DFT results

RuCoNi2PtAl5 (Amm2, orthorhombic) was studied in SCAN (remark: doubtful: it includes the strain energy of another functional's geometry), where its formation energy equals -0.90 eV atom⁻¹.

Mg2GeSiN4 (P21, monoclinic) was studied in r²SCAN+D3(BJ)-ATM (remark: doubtful: it includes the strain energy of another functional's geometry), where its formation energy equals -1.09 eV atom⁻¹.

Within DFT (PBEsol), a sheet of ZrTi3Se8 is found to have a formation energy of -1.15 eV atom⁻¹.

YNbO4 (P21, monoclinic) was studied in DFT (PBEsol), where its formation energy equals -3.20 eV atom⁻¹.